Within rev-vdW-DF2, Ag_4 on α-cristobalite SiO2(101) with 4.9 F/nm² (lowest total energy among the structures sampled, no cluster-surface reaction) (remark: the same calculation in r2SCAN+rVV10 missed its lab check) is found to have a −E_form per atom of the adsorbed cluster, relative to isolated adatoms (positive = stable) of 1.13 eV, an E_(N−1) + E1 − EN (adsorbed clusters and isolated adatom) of 1.96 eV, a per-atom energy with the bulk metal as zero of 1.48 eV, a binding energy per atom relative to free atoms (positive = bound) of 1.28 eV and a binding energy relative to separate adsorbed clusters of 2 and 2 atoms (positive if bound) of 1.03 eV.

Within r2SCAN+rVV10, a freestanding (100)-oriented tetragonal Hf0.5Zr0.5O2 (P42/nmc) thin film with a thickness of 12 cation layers (indexing cell: 3.6 × 3.6 × 5.2 Å, cation order: alternating Hf/Zr planes, adsorbates: none) (remark: not checked against measurements; it may have no barrier to the lower form; only metastable) is found to have an average bond length of 2-fold coordinated O at the surface with the higher vacuum level of 2.06 Å, a mean QTAIM charge of O coordinated by 2 cations at the surface with the higher vacuum level of -1.26 e, an average bond length of 3-fold coordinated O at the surface with the higher vacuum level of 2.16 Å and a mean QTAIM charge of O coordinated by 3 cations at the surface with the higher vacuum level of -1.31 e.

Within DD-r2SCAN, Be at the Si position (Be_Si) in 4H-silicon carbide (P6_3mc, #186) (at the h site of Si, total magnetic moment 1 μ_B for q = -1 and 0 μ_B for q = -2) (remark: the carrier changes its orbital on the way; such barriers missed their lab check, and real ones can be far lower) is found to have an electron capture barrier Eb (classical, CCD, initial charge state q = -1) of 0.71 eV, an electron capture barrier from Marcus theory (initial charge state -1) of 0.87 eV and an activation barrier for capture of a hole at charge -2, Marcus model of 0.15 eV.

Within HSE06 ΔSCF on HSE06+D3(BJ) geometries, a Hf atom (bonded to 7 O at 1.98 to 2.34 Å; 2.0 Å from the defect's centre; 2.9 Å into the amorphous HfO2 from the interface) at an O dangling bond (backed by two Hf) (charge -1; 1.6 Å into the amorphous HfO2 from the interface) in a stack of 1L WSe2 covered by amorphous HfO2 (remark: atoms' shifts narrowly missed their lab check; one small model of the interface; the frozen core made Hf's shifts 21% too large in test molecules) is found to have a Hf 4f BE shift (reference: mean peak position inside the amorphous HfO2, defect absent) of 0.07 eV.

Within RPBE ΔSCF on r2SCAN+rVV10 geometries, a C atom (bonded to 2 H and 2 C, and to Ru of the surface) of intact adsorbed 3-hexyne on clean (0001) surface of ruthenium (adsorbate coverage of 0.99 per nm²) (remark: not checked against measurements) is found to have a core-level C 1s binding-energy shift (relative to C bonded to 2 H and 2 C in gaseous hexyne, after adding the adsorbate-free surface's work function) of -1.50 eV.

Within transition-state theory on rev-vdW-DF2//r2SCAN+rVV10, the reaction O-H* + MoO2Cl2 → O-MoO2Cl* + HCl at a full inhibitor layer of 3-hexyne (bound by hexyne + H* → C6H11*; 2.7 per nm²), less one molecule per cell, on amorphous TiO2 with 4.1 OH per nm² (1.46 nm² cell, gas at 10 Pa) (remark: not checked against measurements; an unconfirmed saddle; one patch of a glass that a learned potential made; with estimated vibrations) is found to have an Arrhenius activation energy Ea with the adsorbed state as initial state, T = 400 °C of 0.06 eV, a log10 of the surface reaction rate constant relative to the adsorbed state, k in s⁻¹, T = 400 °C of 12.8, a log10 of the reverse rate constant in s⁻¹ at 400 °C of 12.8 and a log10 of the reaction probability per surface collision at 400 °C of -0.2.

Within DFT (LDA), Ge-doped m-ZrO2 (P21/c), 25 cat% Ge (zero pressure, one Zr24Ge8O64 SQS) (remark: not checked against measurements; the monoclinic phase is strongly distorted) is found to have a smallest pseudocubic lattice constant of 4.988 Å, an intermediate pseudocubic lattice constant of 4.997 Å and a pseudocubic long-axis length of 5.302 Å.

Within DFT (r2SCAN), an O atom (bonded to 1 In, 2 Ga and 1 Zn at 1.87 to 2.51 Å) in amorphous InGaZnO4 quenched at 3 K/ps (sample 3, generated by quenching, no defect introduced) (remark: such values missed their lab check; a learned potential made the glass) is found to have a ¹⁷O quadrupolar coupling constant C_Q of 3.89 MHz and a quadrupolar asymmetry of 0.75.

Within DFT (r2SCAN), In in an interstitial position (In_i) in monoclinic zirconium oxide (at the lowest point of the migration energy curve) (remark: a rival form or path lies close; not checked against measurements) is found to have a lowest principal value of the elastic dipole tensor for q = +1, EF = E_VBM (positive = expansive) of 10.4 eV, an intermediate principal double-force moment of the defect (elastic dipole, positive = expansive), charge +1, Fermi level at the top of the valence band of 20.9 eV and a highest elastic dipole principal value for the defect with charge +1, Fermi level at the top of the valence band (expansion positive) of 27.6 eV.

Within rev-vdW-DF2, Ru-covered RuAl(100) surface with Al termination (atomic Ru adlayer) (1.07 nm² surface supercell) (remark: not checked against measurements) is found to have an average formation energy per adsorbed species at 0.9 per square nanometre, referred to solid ruthenium of 1.54 eV.

Within rev-vdW-DF2, a cluster of 3 Mo atoms on the 2×1-reconstructed Si(100) surface with one Cl adsorbed on each dimer atom (lowest-energy structure found, surface reactions included) (remark: the same calculation in r2SCAN+rVV10 missed its lab check; an atom lies within the surface; includes the cost of raising sunken adatoms to the surface; it reacts with the surface, and a lower structure may well be missing) is found to have a −E_form per atom of the adsorbed cluster, relative to isolated adatoms (positive = stable) of 1.42 eV.

Bis(ethylcyclopentadienyl)ruthenium adsorbed on a full inhibitor layer of acetylacetone (enol) (bound by Hacac → C5H7O2* + ½ H2; 3.4 per nm²), less one molecule per cell, on bare TiN(100) (1.78 nm² cell) was studied in rev-vdW-DF2//r2SCAN+rVV10 (remark: not checked against measurements; its electronic state is in doubt), where its non-dissociative adsorption energy (negative if bound) equals -0.54 eV.